Crystal; Space group; System; Method; Remark; Result
InGaZnO₄; P2/m; Se dopant on an O site, Ga/Zn order: rows, net charge: +1, spin: 1/2, site: O, neighbors: 2 Ga + 2 Zn (avg. 2.03 Å), symmetry: ~Cs; PBEsol on HSE06 geometries; this charge is never the stable one; "net spin on all the Ga atoms 0.00 electrons; net spin on all the In atoms 0.00 electrons; net spin on all the O atoms 0.47 electrons; net spin on all the Se atoms 0.44 electrons; net spin on all the Zn atoms 0.09 electrons"
GaN; -; interstitial W, charge state +3, total spin 1/2, point group approx. Cs; HSE06; -; "net spin on all the Ga atoms 0.03 electrons; net spin on all the N atoms 0.12 electrons; net spin on all the W atoms 0.85 electrons"
beta-Ga₂O₃; -; N dopant on an O site neighboring a Ga-site vacancy, charge: -1 e, spin: 1/2, sites: Ga (CN = 4, mean d(Ga–O) = 1.84 Å) and O (CN = 3, mean d(O–Ga) = 1.87 Å), approx. symmetry: C1; PBEsol on HSE06 geometries; this charge is never the stable one; "net spin on all the Ga atoms 0.04 electrons; net spin on all the N atoms 0.60 electrons; net spin on all the O atoms 0.36 electrons"